Computed values

| compound | space group | case | theory | remark | surface energy σ [J m-2] |
|---|---|---|---|---|---|
| Cu3AlSe4 | I-42m | (114) slab | r2SCAN+rVV10 | - | 0.7 |
| Mg2Cd2Te3Se | Cm | (40-1) surface | r2SCAN+rVV10 | - | 0.5 |
| Pb4Sn11MoTe16 | I4/mmm | (012) slab | r2SCAN+rVV10 | - | 0.4 |
| Ti6Co7Ga16 | I4/mmm | (103) slab | r²SCAN | - | 1.6 |
| Ag3InI6 | C2 | (001) slab | r2SCAN+rVV10 | - | 0.2 |
| Na2Cu4In3 | C2/m | (001) slab | r²SCAN | perhaps lowered by a distortion | 0.3 |
| Ca4Al6O12Te | I-43m | (110) surface | r²SCAN | may be polar | 1.4 |
| ScRhO3 | P2_1/c | (101) slab | r²SCAN | may be polar | 2.1 |
| Sr3PbI8 | P63mc | (10-10) surface | r²SCAN | perhaps lowered by a distortion | 0.2 |
| Ca6Al2O | C2/m | (111) slab | r²SCAN | perhaps lowered by a distortion | 0.6 |
| Cu2Au5Al | Pbam | (010) slab | r²SCAN | - | 1.1 |
| BaCaGdNbO6 | P222 | (101) slab | r²SCAN | - | 1.1 |
| TiZn2Ga | P4/mmm | (001) slab | r²SCAN | - | 1.7 |
| L12 ScAl3 | Pm-3m | (110) surface | r2SCAN+rVV10 | - | 1.7 |
| Sr23PbHf4O32 | Cmmm | (001) slab | r²SCAN | - | 0.7 |
| Na2HgSnTe4 | I-4 | (100) surface | r2SCAN+rVV10 | - | 0.3 |
| Ba5Co5O14 | P-3m1 | (0001) surface | r²SCAN | - | 0.8 |
| Ce2SbTe | P4/mmm | (111) slab | r2SCAN+rVV10 | - | 0.9 |
| AgZnGaSe3 | I-42d | (106) slab | r²SCAN | - | 0.4 |
| CoAl5 | I4/mcm | (310) slab, nonmagnetic calculation | r²SCAN | - | 1.4 |
| beta-SrCN2 | R-3m | (01-12) surface | r²SCAN | - | 0.4 |
| CaTiO3 | R-3 | (0001) surface | r2SCAN+rVV10 | - | 1.2 |
| Be2Sn2As3P | C2 | (101) slab | r²SCAN | - | 0.9 |
| Na4ThMo4O16 | I4_1/a | (112) slab | r²SCAN | - | 0.5 |